{"compound": "La₂ZnZrO₆", "space_group": "Cmc2₁", "method": "r²SCAN+rVV10", "cell volume per atom [Å³/atom]": 14.0}